DFT results

| compound | case | method | remark | result |
|---|---|---|---|---|
| Si(100)-(2×1) surface made up of H–Si–Si–NH₂ dimers with all NH₂ groups on one side of the row | band of the antisymmetric N-H stretch of NH2 bonded to Si (2 modes per cell) at the reacting site after the step N-H* + HfCl4 → N-HfCl3* + HCl, supercell cross-section 1.2 nm² | DFT (PBEsol) | the product may have lower forms | mean bond length ⟨r⟩ of the stretching bonds 1.022 angstrom |
| α-cristobalite SiO2(101) with 4.9 single silanols per nm² | band of the O-H stretch of OH bonded to Si (one mode per cell) at the reacting site after the step O-HfCl3* + NH3 → O-HfCl2(NH2)* + HCl (earlier: HfCl4 binds at O-H and loses Cl as HCl), 1.6 nm² cell | r²SCAN+rVV10 | the product may have lower forms | mean bond length ⟨r⟩ of the stretching bonds 0.961 angstrom; Cartesian spring constant between the bonded atoms along the internuclear axis 50.1 eV/Å² |